Within MACE-MPA-0 (machine-learned potential), RbKLa2Mg4O8 (I4/mmm, no. 139) (remark: doubtful: the cell and its end members may not have kept one structure) is found to have a formation energy referenced to the P4/mmm phases of KLaMg2O4 and RbLaMg2O4 of 1.710 meV per atom.